DFT results

crystal; system; functional; restoring force on W at 162.07 fs [eV/Å]; restoring force on W at 209.6 fs [eV/Å]; restoring force on W at 264.87 fs [eV/Å]
clean W(110) surface after addition of 3.5 H/nm²; recoil ejection of W from the surface, kick along the outward normal to the W atom, which has 10 W-W and 1 W-H bonds to the surface and lies 1.06 Å below the highest atom, 0.85 nm² cell at 0 K, one trajectory after a recoil of 11.21 eV; r2SCAN molecular dynamics; 1.20; 0.57; 0.24